DFT results

## amorphous InGaZnO4 cooled from the melt at 270 K/ps, O atom (bonded to 2 In and 1 Ga; to 2 In, 1 Ga and 1 Zn without the defect; 3.05 Å from the defect) at interstitial H (charge -1; as a hydroxyl; nearest metals Zn at 2.5 Å, Ga at 2.8 Å, In at 2.9 Å, Zn at 3.0 Å and Ga at 3.1 Å)
HSE06 on r2SCAN geometries results
remark: such values missed their lab check; a learned potential made the glass; metals trap two of the electrons, and in HSE06 such forms are almost never as stable as charge +1; includes a lasting rearrangement of the glass
NQCC C_Q for ¹⁷O: -3.69 MHz